When TaZrSi2 (space group P4/mmm) is calculated with r2SCAN meta-GGA, the ΔH_f is -0.38 eV/atom. When In3NSb2 (space group P3m1) is calculated with DFT (PBE) (remark: doubtful: it includes the strain energy of another functional's geometry), the ΔH_f is 0.26 eV/atom. When WSiC2 (space group P3m1) is calculated with DFT-LDA (remark: doubtful: it includes the strain energy of another functional's geometry), the ΔH_f is 0.26 eV/atom. We ran DFT (PBE) on GeHfO3 (space group Pm-3m) and found that its ΔH_f is -2.25 eV/atom.